zinc-blende boron phosphide, +1.5% shear strain between [001] and [110]
functional: GFN1-xTB (tight binding)
energy relative to the unstrained structure: 1.330 meV atom⁻¹
τ<sub>shear</sub>: 2.384 GPa

ordered AlP<sub>0.5</sub>As<sub>0.5</sub> [P-4m2, #115], -3% biaxial strain in the (110) plane
functional: PET-MAD-S 1.6+D3(BJ) (machine-learned potential)
energy relative to the unstrained structure: 14.75 meV atom⁻¹
⟨σ<sub>∥</sub>⟩ (tension positive): -3.851 GPa

InGa<sub>3</sub>Te<sub>2</sub>S<sub>2</sub> [P3m1, #156], +1.12% shear strain between [1-100] and [11-20]
functional: rVV10
energy relative to the unstrained structure: 0.178 meV atom⁻¹
τ<sub>shear</sub>: 0.220 GPa

MgZrIrIn [F-43m, #216], +3% uniaxial strain along [110], other dimensions held
functional: MS2
energy relative to the unstrained structure: 11.33 meV atom⁻¹
applied uniaxial stress (σ > 0 for tension): 6.631 GPa

Cd2STe [P-4m2], +2.4% uniaxial strain along [100]
functional: r²SCAN
energy relative to the unstrained structure: 2.163 meV atom⁻¹
applied uniaxial stress (σ > 0 for tension): 1.037 GPa

AlB<sub>2</sub>PAs<sub>2</sub> [Imm2, #44], +3.6% uniaxial strain along [010]
functional: PET-OMat-S (machine-learned potential)
energy relative to the unstrained structure: 12.39 meV atom⁻¹
applied uniaxial stress (σ > 0 for tension): 6.674 GPa

La<sub>4</sub>S<sub>2</sub>TeSeH<sub>4</sub> [C2/m, #12], +1.6% biaxial strain in the (001) plane
functional: GGA-PBEsol
energy relative to the unstrained structure: 4.940 meV atom⁻¹
⟨σ<sub>∥</sub>⟩ (tension positive): 2.549 GPa

InAl<sub>6</sub>N<sub>7</sub> [R3m, #160], +0.5% uniaxial strain along [0001]
functional: SevenNet-0+D3(BJ) (machine-learned potential)
energy relative to the unstrained structure: 0.312 meV atom⁻¹
applied uniaxial stress (σ > 0 for tension): 1.791 GPa

Ga3TeSe2 [Cm], +1% biaxial strain in the (001) plane, other dimensions held
functional: PET-OMAD-S+D3(BJ) (machine-learned potential)
energy relative to the unstrained structure: 1.285 meV atom⁻¹
⟨σ<sub>∥</sub>⟩ (tension positive): 0.801 GPa

hafnium germanate (HfGeO<sub>4</sub>) [Cmmm, #65], +1% biaxial strain in the (001) plane
functional: rMS-RPBEl
energy relative to the unstrained structure: 1.700 meV atom⁻¹
⟨σ<sub>∥</sub>⟩ (tension positive): 3.251 GPa

Mg<sub>6</sub>SSe<sub>2</sub>Te<sub>3</sub> [Pm, #6], -2.4% biaxial strain in the (100) plane
functional: LDA
energy relative to the unstrained structure: 6.287 meV atom⁻¹
⟨σ<sub>∥</sub>⟩ (tension positive): -1.465 GPa

La<sub>4</sub>Se<sub>3</sub>SCl<sub>4</sub> [Pm, #6], +2.4% biaxial strain in the (001) plane, other dimensions held
functional: GGA-PBEsol
energy relative to the unstrained structure: 12.96 meV atom⁻¹
⟨σ<sub>∥</sub>⟩ (tension positive): 3.372 GPa

TaPt [P4/nmm, #129], +1.5% biaxial strain in the (100) plane
functional: PET-OMat-S (machine-learned potential)
energy relative to the unstrained structure: 4.371 meV atom⁻¹
⟨σ<sub>∥</sub>⟩ (tension positive): 2.766 GPa

Fr<sub>2</sub>NbSeCl<sub>5</sub> [I4mm, #107], +1.5% uniaxial strain along [001]
functional: r²SCAN
energy relative to the unstrained structure: 0.169 meV atom⁻¹
applied uniaxial stress (σ > 0 for tension): 0.133 GPa

MgCdSi<sub>2</sub>As<sub>4</sub> [I-4, #82], -2.4% uniaxial strain along [110]
functional: PET-MAD-S 1.6 (machine-learned potential)
energy relative to the unstrained structure: 3.571 meV atom⁻¹
applied uniaxial stress (σ > 0 for tension): -2.051 GPa

Mg<sub>2</sub>Zn<sub>3</sub>CdS<sub>2</sub>Se<sub>4</sub> [P1, #1], -4.5% biaxial strain in the (100) plane, other dimensions held
functional: PET-OMat-S (machine-learned potential)
energy relative to the unstrained structure: 42.12 meV atom⁻¹
⟨σ<sub>∥</sub>⟩ (tension positive): -6.702 GPa